{"formula": "NaHS", "sg": "P2₁/m", "case": "neutral vacant H site (Va_H), calculated in a cell of 36 atoms", "xc": "DFT-PBEsol", "computed widest band gap in the vicinity of the Fermi level [eV]": 2.849, "computed electronic gap between occupied and empty levels [eV]": 0.128}
{"formula": "ilmenite NiTiO₃", "case": "Fe atom occupying a Ni lattice site (Fe_Ni), dopant: Fe, 25%", "xc": "r²SCAN+rVV10", "remark": "not the ground state", "computed widest band gap in the vicinity of the Fermi level [eV]": 1.522, "computed electronic gap between occupied and empty levels [eV]": 0.325}
{"formula": "β-GaN", "case": "neutral H interstitial (Hᵢ), calculated in a cell of 32 atoms", "xc": "DFT-PBEsol", "computed widest band gap in the vicinity of the Fermi level [eV]": 1.692, "computed electronic gap between occupied and empty levels [eV]": 0.000, "expt.": "undoped GaN (zincblende, F-43m): band gap 3.3 eV (low temperature)"}
{"formula": "rutile TiO₂", "sg": "P4₂/mnm", "xc": "HSEsol", "computed widest band gap in the vicinity of the Fermi level [eV]": 3.277, "computed electronic gap between occupied and empty levels [eV]": 3.277, "expt.": "band gap 3.02 eV (rutile, indirect)"}
{"formula": "MoS₂", "case": "2D slab", "xc": "DFT-HSE06", "computed widest band gap in the vicinity of the Fermi level [eV]": 2.382, "computed electronic gap between occupied and empty levels [eV]": 2.382}
{"formula": "Sc5InN6", "sg": "P2/m", "case": "neutral In-on-Sc antisite (site 2 of 3), 24-atom cell", "xc": "DFT-PBE", "computed widest band gap in the vicinity of the Fermi level [eV]": 1.017, "computed electronic gap between occupied and empty levels [eV]": 1.017}
{"formula": "GeSi4", "sg": "C2/m", "case": "Ga substituting for Ge, 1 in 6", "xc": "GFN1-xTB (tight binding)", "computed widest band gap in the vicinity of the Fermi level [eV]": 0.248, "computed electronic gap between occupied and empty levels [eV]": 0.000, "expt.": "Si0.8Ge0.2 (alloy, amorphous): optical gap 1.62 eV (film, hydrogenated (a-Si1-xGex:H), glow discharge)"}
{"formula": "InGa₂Al₃N₆", "sg": "P3m1", "xc": "DFT (LDA)", "computed widest band gap in the vicinity of the Fermi level [eV]": 1.305, "computed electronic gap between occupied and empty levels [eV]": 1.305}
{"formula": "Mg₂Pd₃O₈", "sg": "P6₃mc", "xc": "DFT-PBEsol", "computed widest band gap in the vicinity of the Fermi level [eV]": 0.809, "computed electronic gap between occupied and empty levels [eV]": 0.809}
{"formula": "Mg₂SnSiN₄", "sg": "I4̄", "case": "Sb atom occupying a Si lattice site (Sb_Si), substitution level 1/4", "xc": "revPBE+D3(BJ)", "computed widest band gap in the vicinity of the Fermi level [eV]": 1.591, "computed electronic gap between occupied and empty levels [eV]": 0.000}
{"formula": "C₃Si₂", "sg": "R3m", "case": "neutral vacant C site (Va_C) (site 3 of 6), calculated in a cell of 40 atoms", "xc": "HSEsol", "computed widest band gap in the vicinity of the Fermi level [eV]": 1.469, "computed electronic gap between occupied and empty levels [eV]": 1.469}
{"formula": "TaNbAs₂O₁₀", "sg": "Pm", "case": "neutral vacant O site (Va_O) (site 2 of 10), calculated in a cell of 28 atoms", "xc": "DFT-HSE06", "computed widest band gap in the vicinity of the Fermi level [eV]": 3.555, "computed electronic gap between occupied and empty levels [eV]": 3.555}
{"formula": "Se₂S₇", "sg": "P1", "xc": "HSE06@PBE", "computed widest band gap in the vicinity of the Fermi level [eV]": 2.303, "computed electronic gap between occupied and empty levels [eV]": 2.303}
{"formula": "GeSi₄C₅", "sg": "Cm", "xc": "DFT-r2SCAN", "computed widest band gap in the vicinity of the Fermi level [eV]": 1.791, "computed electronic gap between occupied and empty levels [eV]": 1.791}
{"formula": "WMo₃S₈", "sg": "Pmm2", "xc": "PBE0", "computed widest band gap in the vicinity of the Fermi level [eV]": 2.090, "computed electronic gap between occupied and empty levels [eV]": 2.090}
{"formula": "Ag₂O₃", "sg": "Fdd2", "case": "neutral vacant O site (Va_O) (2-fold site), calculated in a cell of 30 atoms", "xc": "PBE+D4", "computed widest band gap in the vicinity of the Fermi level [eV]": 0.274, "computed electronic gap between occupied and empty levels [eV]": 0.274}
{"formula": "GaAlN2", "sg": "P3m1", "case": "C substituting for N (next to 1 Al and 3 Ga), 1 in 18", "xc": "DFT-PBE", "remark": "doubtful: the moment doesn't fit the electron count, so bands are partly filled on this k-mesh", "computed widest band gap in the vicinity of the Fermi level [eV]": 2.576, "computed electronic gap between occupied and empty levels [eV]": 0.000}
{"formula": "CdInGaO₄", "sg": "Imma", "xc": "DFT-PBE", "computed widest band gap in the vicinity of the Fermi level [eV]": 1.026, "computed electronic gap between occupied and empty levels [eV]": 1.026}
{"formula": "Bi₂Se₃", "case": "neutral vacant Bi site (Va_Bi) in a sheet, calculated in a cell of 35 atoms", "xc": "HSEsol", "computed widest band gap in the vicinity of the Fermi level [eV]": 1.279, "computed electronic gap between occupied and empty levels [eV]": 0.163, "maximum site-projected spin moment [Bohr magnetons]": 0.228}
{"formula": "B3NP2", "sg": "Imm2", "case": "neutral O interstitial, 30-atom cell", "xc": "PBE+D2", "computed widest band gap in the vicinity of the Fermi level [eV]": 0.672, "computed electronic gap between occupied and empty levels [eV]": 0.672}
{"formula": "HfZrO₄", "sg": "P4̄m2", "xc": "revPBE", "computed widest band gap in the vicinity of the Fermi level [eV]": 4.267, "computed electronic gap between occupied and empty levels [eV]": 4.267}
{"formula": "K₄I₃Cl", "sg": "Pm3̄m", "case": "neutral interstitial K (Kᵢ), calculated in a cell of 32 atoms", "xc": "optB86b-vdW", "computed widest band gap in the vicinity of the Fermi level [eV]": 3.760, "computed electronic gap between occupied and empty levels [eV]": 0.000}
{"formula": "GaAl₂As₃", "sg": "Cm", "case": "In atom occupying an Al lattice site (In_Al), substitution level 1/10", "xc": "DFT-PBEsol", "remark": "doubtful: it relaxed to a cell whose proportions differ from the given one's by over 8%", "computed widest band gap in the vicinity of the Fermi level [eV]": 1.187, "computed electronic gap between occupied and empty levels [eV]": 1.187}
{"formula": "SnSi₇", "sg": "P4̄3m", "case": "C atom occupying a Si lattice site (C_Si) (next to 3 Si and 1 Sn), substitution level 1/28", "xc": "HSE06@PBE", "computed widest band gap in the vicinity of the Fermi level [eV]": 0.645, "computed electronic gap between occupied and empty levels [eV]": 0.645}
{"formula": "InAl₂Sb₃", "sg": "I4̄m2", "case": "neutral H interstitial (Hᵢ), calculated in a cell of 30 atoms", "xc": "DFT-HSE06", "remark": "doubtful", "computed widest band gap in the vicinity of the Fermi level [eV]": 0.690}
{"formula": "CaSO₄", "sg": "F4̄3m", "case": "neutral vacant O site (Va_O), calculated in a cell of 24 atoms", "xc": "DFT (LDA)", "computed widest band gap in the vicinity of the Fermi level [eV]": 4.272, "computed electronic gap between occupied and empty levels [eV]": 4.272}
{"formula": "MgCdZnO₃", "sg": "P3m1", "case": "neutral vacant Zn site (Va_Zn), calculated in a cell of 24 atoms", "xc": "DFT-PBE", "computed widest band gap in the vicinity of the Fermi level [eV]": 0.824, "computed electronic gap between occupied and empty levels [eV]": 0.045}
{"formula": "TiWO5", "sg": "Pmc21", "xc": "HSEsol", "computed widest band gap in the vicinity of the Fermi level [eV]": 3.568, "computed electronic gap between occupied and empty levels [eV]": 3.568}
{"formula": "BiSbS₃", "sg": "C2", "case": "neutral vacant S site (Va_S) (next to 1 Bi and 1 Sb), calculated in a cell of 30 atoms", "xc": "DFT (LDA)", "computed widest band gap in the vicinity of the Fermi level [eV]": 0.705, "computed electronic gap between occupied and empty levels [eV]": 0.705}
{"formula": "Sb₄Se₃Te₃", "case": "As atom occupying a Se lattice site (As_Se) (6-fold site) in a sheet, substitution level 1/6", "xc": "DFT (LDA)", "computed widest band gap in the vicinity of the Fermi level [eV]": 0.465, "computed electronic gap between occupied and empty levels [eV]": 0.000}
{"formula": "AlGaNP", "sg": "R3m", "case": "neutral Al antisite on the P site (Al_P), calculated in a cell of 28 atoms", "xc": "HSE06+D4", "computed widest band gap in the vicinity of the Fermi level [eV]": 0.825, "computed electronic gap between occupied and empty levels [eV]": 0.825}
{"formula": "Y₂TaNbO₈", "sg": "C2", "case": "Hf atom occupying an Y lattice site (Hf_Y) (site 2 of 2), substitution level 1/4", "xc": "HSE06@PBE", "computed widest band gap in the vicinity of the Fermi level [eV]": 3.862, "computed electronic gap between occupied and empty levels [eV]": 1.462, "cell spin magnetic moment [Bohr magnetons]": 1, "maximum site-projected spin moment [Bohr magnetons]": 0.650}